First-principles data

crystal, symmetry, case, functional, remark, result
Ga4Al4N7As, Cm, -, HISS, -, N(E) within ~0.4 eV of E_F 0.015 states/eV per atom
Ir2Ba2BGe2, "C2/m, No. 12", -, r²SCAN-L, -, N(E) within ~0.4 eV of E_F 0.372 states/eV per atom
Sn4PdPtCa2, "Amm2, No. 38", "neutral Pt vacancy (VPt), 32-atom simulation cell", optB86b-vdW, -, N(E) within ~0.4 eV of E_F 0.387 states/eV per atom
SrCa2Al, P4mm, "(110) surface, 8.2 Å film", r²SCAN, -, N(E) within ~0.2 eV of E_F 0.889 states/eV per atom
AlRuNbMg, "F-43m, No. 216", -, r²SCAN, -, formation energy per atom -0.38 eV atom⁻¹
stannite Cu2CdSnSe4, I-42m, "Ir substituting for Cu, 1 in 8", r²SCAN+rVV10, "doubtful: the moment doesn't fit the electron count, so bands are partly filled on this k-mesh", net spin magnetization integrated over the cell 1.036 Bohr magnetons; maximum site-projected spin moment 0.467 Bohr magnetons
Cu3Ag2(100) slab, "P4/mmm, No. 123", 9.7 Å thick, HSE, -, N(E) within ~0.2 eV of E_F 0.236 states/eV per atom
Mn2GeBr6, "C2/m, No. 12", -, rVV10, -, net magnetic moment μ 1.11 μB per atom
AlIn5AsSb5, "Cm, No. 8", -, HSE, -, calculated maximum bandgap in the neighbourhood of the Fermi energy 0.424 eV; calculated HOMO-LUMO energy gap ΔE_HL 0.424 eV
TaRh2Al, I4/mmm, "(100) surface, 8.1 Å film", DFT-LDA, -, N(E) within ~0.2 eV of E_F 0.686 states/eV per atom
AlFe2Zr, "Immm, No. 71", -, r²SCAN, doubtful, VRH shear modulus G 35.53 GPa; aggregate Young's modulus Y (VRH) 96.54 GPa; VRH Poisson's ratio 0.359; longitudinal sound speed in the polycrystalline material 5.038 km s⁻¹; polycrystalline shear wave velocity 2.365 km s⁻¹; Debye temperature from elastic wave velocities 321.2 K
Al7Rh2Ru5, "P2/m, No. 10", "Ag atom occupying a Ru lattice site (AgRu) (site 2 of 3), site fraction 1/10", r²SCAN, -, substitutional energy 0.63 eV